We ran MS0 on In₃AlO₆ [Cmc2₁, orthorhombic] (remark: doubtful: it includes the strain energy of another functional's geometry) and found that its ΔH_f is -2.03 eV atom⁻¹.